Simulation summary

According to r²SCAN+SOC, a neutral vacancy on the Ba sublattice (VBa) (14-fold site) in Ba₃Cu₃Si₂ (space group R3̄m, #166) (relative to the pure elements, supercell of 32 atoms) (remark: doubtful: it includes the strain energy of another functional's geometry) has an E_f of 0.33 eV.
According to SevenNet-l3i5 (machine-learned potential), Bi₂SSe₂ (space group Pnma, #62) has a formation enthalpy of -0.35 eV atom⁻¹.
According to HSE06, Cs5Hg19 (space group I4/m) (remark: doubtful: it includes the strain energy of another functional's geometry) has a formation enthalpy of -0.22 eV atom⁻¹.
According to HSE06, N substituting for O (site 2 of 4) in SrCaU2O8 (space group P2/m) (1 in 16) (remark: doubtful) has a computed max. energy gap near E_F of 1.740 eV.
At the r²SCAN level, a (110) slab of RuTa₃ (space group Fm3̄m, #225) (slab thickness = 4.5 Å) shows an average nearest-neighbor distance of 2.607 angstrom, a film thickness (nucleus to nucleus) of 2.437 angstrom and a shortest nearest-neighbor distance of 2.562 angstrom.
At the PBEsol level, F at the O position (FO) (site 4 of 5) in BaO₇SrTa₂ (space group Immm, #71) (1 out of 28) (remark: doubtful: the cell isn't fully relaxed) shows a total spin magnetic moment of the cell of 0.556 μ_B and a largest on-site spin moment of 0.058 μ_B.
According to PBEsol, YZrZn2 (space group Fm-3m) has a bulk modulus of 87 GPa.
At the HSE06 level, a (110) slab of AuBa₂Cu (space group Fm3̄m, #225) (slab thickness = 5.5 Å) shows a work function Φ of 2.07 eV.